Computed values

Formula & Symmetry & System & Method & Remark & Surface formation energy [J m⁻²] & experiment \\
\hline
FeScC$_{2}$ & No. 129 & (100)-oriented surface, 9.9 Å film & DFT (LDA) & doubtful: it includes the strain energy of another functional's geometry & 2.54 & - \\
AlIn$_{2}$ScN$_{4}$ & No. 160 & (11$\bar{2}$0)-oriented surface, 6.3 Å film & DFT-PBEsol & - & 1.92 & - \\
Rh$_{5}$ZrSc$_{4}$ & No. 123 & (110)-oriented surface, 4.5 Å film & optB88-vdW & doubtful: it includes the strain energy of another functional's geometry & 1.66 & - \\
CuRh$_{5}$ & No. 12 & (010)-oriented surface, 7.5 Å film & WC & doubtful: it includes the strain energy of another functional's geometry & 2.72 & - \\
Pd$_{3}$FeTi$_{4}$ & No. 123 & (110)-oriented surface, 6.0 Å film & DFT (LDA) & doubtful: it includes the strain energy of another functional's geometry & 2.31 & - \\
Ni & - & (111)-oriented surface, 18.0 Å film & DFT (LDA) & doubtful: it includes the strain energy of another functional's geometry & 2.50 & Ni (Fm-3m): mean surface energy = 1.94 J/m² (at melting point, in vacuum, zero creep) \\
Mn3Si & Pmmn & (100) surface, 6.1 Å film & DFT-PBEsol & doubtful & 2.30 & - \\
ScTbGe & No. 139 & (001)-oriented surface, 7.7 Å film & DFT-r2SCAN & - & 0.93 & - \\
BiAgSrSe$_{3}$ & No. 11 & (010)-oriented surface, 4.2 Å film & PET-MAD-S 1.6 (machine-learned potential) & - & 0.41 & - \\
WMg$_{3}$N$_{3}$ & No. 63 & (001)-oriented surface, 11.1 Å film & r2SCAN+D3(BJ)-ATM+SOC & - & 1.31 & - \\
Fe$_{3}$Ge & No. 221 & (311)-oriented surface, 6.5 Å film & DFT-HSE06 & doubtful: it includes the strain energy of another functional's geometry & 1.93 & - \\
TiSc$_{4}$N$_{5}$ & No. 139 & (110)-oriented surface, 6.6 Å film & DFT-HSE06 & doubtful: it includes the strain energy of another functional's geometry & 1.30 & - \\
Ni$_{2}$PdPt$_{2}$Fe$_{5}$ & No. 47 & (110)-oriented surface, 4.3 Å film & PET-OMat-S (machine-learned potential) & - & 1.78 & - \\
CuIr$_{4}$RuW$_{2}$ & No. 156 & (11$\bar{2}$0)-oriented surface, 5.5 Å film & MACE-MPA-0 (machine-learned potential) & - & 2.76 & - \\
W$_{3}$Ta$_{4}$Ti$_{4}$ & No. 12 & (110)-oriented surface, 8.9 Å film & GAM & doubtful: it includes the strain energy of another functional's geometry & 3.22 & - \\
CuAuTiHf & No. 99 & (110)-oriented surface, 4.6 Å film & DFT-PBEsol & - & 1.81 & - \\